* diffusion of the Ni self-interstitial along the Σ11 (113)[1-10] symmetric tilt grain boundary in fluorite NiSi2: RPBE (remark: not checked against measurements; the defect's lowest form includes an antisite, and might come apart) segregation energy relative to the same defect in bulk NiSi2 (negative = favourable) -1.48 eV